We ran r2SCAN on Ni3Rh [Pm-3m] and found that its mass per unit volume is 10.03 g/cc, its average nearest-neighbour interatomic distance is 2.537 Å, its a-axis length is 3.588 Å and its average distance from the Ni site to its 12 nearest neighbors is 2.537 Å. When orthorhombic Ni5Ag3 [Cmmm, #65] is calculated with PET-OMat-S (machine-learned potential), the softest optical mode frequency at q = 0 (negative if unstable) is 73.11 cm^-1. When AuAgCl6 [R-3] (-1% biaxial strain in the (0001) plane) is calculated with CHGNet 0.3.0 (machine-learned potential), the softest optical mode frequency at q = 0 (negative if unstable) is -98.94 cm^-1. When orthorhombic W2PtIr [Amm2, #38] is calculated with PBEsol (remark: without LO-TO splitting), the ω_max(Γ) is 213 cm^-1. We ran PBEsol on hexagonal Sn2CGe [P63mc, #186] and found that its average volume per atom is 21.7 Å3/atom. When trigonal Mg2PbHgTe4 [P3m1, #156] is calculated with r2SCAN+rVV10, the ΔE_f is -0.58 eV atom⁻¹. We ran rMS-RPBEl on orthorhombic VPd [Pmma, #51] and found that its ΔE_f is -0.24 eV atom⁻¹. When trigonal CoAuCu [P3m1, #156] (+3% biaxial strain in the (11-20) plane, other dimensions held) is calculated with EAM (force field) (remark: without LO-TO splitting), the ω_max(Γ) is 202 cm^-1. We ran PBEsol on tetragonal Mg2Cd3ZnSe6 [P-4m2, #115] and found that its Debye temperature from elastic constants is 208.5 K. When rhombohedral Ba2LaTaO6 [R-3, #148] (+2.4% uniaxial strain along [1-100], other dimensions held) is calculated with r2SCAN, the softest optical mode frequency at q = 0 (negative if unstable) is 44.95 cm^-1. When cubic NbNiCuIn [F-43m, #216] is calculated with SCAN+rVV10, the average volume per atom is 14.6 Å3/atom. We ran vdW-DF3-opt2 on tetragonal NbMoN [P4/nmm, #129] (+1% biaxial strain in the (001) plane) and found that its average volume per atom is 12.5 Å3/atom. We ran r2SCAN+rVV10 on trigonal Zr2SSeTe2 [P3m1, #156] (-3% biaxial strain in the (0001) plane, other dimensions held) and found that its softest optical mode frequency at q = 0 (negative if unstable) is 27.47 cm^-1. When tetragonal Na2ScGaS4 [I-4, #82] is calculated with PBEsol, the elastic stiffness constant C13 is 29.55 GPa, the elastic stiffness constant C33 is 22.93 GPa, the elastic stiffness constant C44 is 12.62 GPa, the ν_VRH is 0.404 and the speed of sound (longitudinal, polycrystalline) is 3.786 km s⁻¹. When Li2O [Fm-3m] (+2.4% uniaxial strain along [110], other dimensions held) is calculated with PBEsol, the average nearest-neighbour interatomic distance is 1.981 Å, the shortest O–neighbor distance in the first coordination shell is 1.981 Å and the longest O–X distance (X = first-shell neighbor) is 2.013 Å. We ran PBEsol on trigonal HfTiSnO6 [P312, #149] (at 4.5 GPa) and found that its static k value is 30.8. When trigonal PtPd2 [P-3m1, #164] (+1% biaxial strain in the (0001) plane) is calculated with PBEsol, the average volume per atom is 14.8 Å3/atom. We ran r2SCAN on triclinic Sr2MoWO6 [P-1, #2] and found that its average volume per atom is 12.6 Å3/atom. We ran PBEsol+SOC on Y2Ge2O7 [C2/m] (remark: without LO-TO splitting) and found that its ω_max(Γ) is 934 cm^-1. When trigonal Mg2EuAs2 [P-3m1, #164] (-1.5% biaxial strain in the (0001) plane) is calculated with r2SCAN, the net magnetization is 1.40 μB/atom. We ran SevenNet-l3i5 (machine-learned potential) on monoclinic ZrNbAl6 [C2/m, #12] (remark: without LO-TO splitting) and found that its ω_max(Γ) is 325 cm^-1. When orthorhombic Ni3Pd3In2Sn4 [Imm2, #44] is calculated with HISS, the DOS near E_F (about ±0.4 eV) is 0.222 states/eV per atom and the mixing enthalpy with respect to P6/mmm Ni3InSn2 and P6/mmm Pd3InSn2 is 29.98 meV/atom. We ran PBEsol on YMnPb [P63/mmc] (on the lattice of ScMnPb) (remark: without LO-TO splitting) and found that its ω_max(Γ) is 218 cm^-1. We ran HSE06 on tetragonal BaMg2Ag4 [I4/mmm, #139] (remark: doubtful) and found that its DOS near E_F (about ±0.2 eV) is 0.278 states/eV per atom.